Computed values

Na6Mn5Te8 (space group C2) | r2SCAN | average volume per atom: 31 Å^3/atom
KBa2Ag6 (space group P6/mmm) | r2SCAN | average volume per atom: 30 Å^3/atom
Li2AuF5 (space group C2/c) | r2SCAN | average volume per atom: 14 Å^3/atom
Cu2ZnO3 (space group F222) | r2SCAN | average volume per atom: 11 Å^3/atom